Calculated properties

## CH3CC* dissociation to CH2CC* + H* at the (111) surface of molybdenum
RPBE//rev-vdW-DF2 results
remark: not checked against measurements
reaction energy for separately adsorbed reactants and products: -0.35 eV

## the reaction CHNC(CH3)NC* + O* → CNC(CH3)NC* + OH* on Ru(0001)
r2SCAN+rVV10//rev-vdW-DF2 results
remark: not checked against measurements
reaction energy for separately adsorbed reactants and products: 0.48 eV